Formula & System & Functional & Remark & Initial-state O 1s binding-energy shift (relative to its element's mean in the defect-free film) [eV] & Initial-state O 1s binding-energy shift (relative to the same atom without the defect) [eV] \\
\hline
InGaZnO$_4$ in the amorphous phase & O atom (bonded to 2 In, 1 Ga and 1 Zn; to 2 In and 1 Ga without the defect; 3.20 Å from the defect) at interstitial H (charge -1; as H on metal; nearest metals In at 1.8 Å, In at 1.9 Å, Ga at 3.1 Å, Ga at 3.2 Å and Zn at 3.4 Å) & DFT-r2SCAN & not checked against measurements; a learned potential made the glass; usually not the lowest form at this charge; includes a lasting rearrangement of the glass; without the cell's charged background, about 0.2 eV higher per unit of positive charge; with the core hole its sign may differ & -0.17 & 0.24 \\
amorphous oxide with a metal composition of In:Ga:Zn = 1:3:2 & O atom (bonded to 1 In, 1 Ga and 1 Zn; 2.52 Å from the defect) at an O vacancy holding one H (charge -1; as H on metal; the missing O was bonded to 1 In, 1 Ga and 2 Zn; nearest metals Ga at 1.5 Å, Zn at 1.9 Å, Zn at 2.6 Å, In at 2.7 Å and Ga at 3.6 Å) & DFT-r2SCAN & not checked against measurements; a learned potential made the glass; it may ionize in a larger cell; metals trap two of the electrons, and in HSE06 such forms are almost never as stable as charge +1; without the cell's charged background, about 0.2 eV higher per unit of positive charge; with the core hole its sign may differ & -0.47 & -0.55 \\
amorphous In-Ga-Zn oxide (In:Ga:Zn = 1:1:4) & O atom (bonded to 1 In, 1 Ga and 2 Zn; 3.38 Å from the defect) at an O vacancy (charge 0; the missing O was bonded to 4 Zn; nearest metals Zn at 1.5 Å, Zn at 1.8 Å, Zn at 1.9 Å, Zn at 2.8 Å and Zn at 3.3 Å) & DFT-r2SCAN & not checked against measurements; a learned potential made the glass; with the core hole its sign may differ & 0.25 & 0.15 \\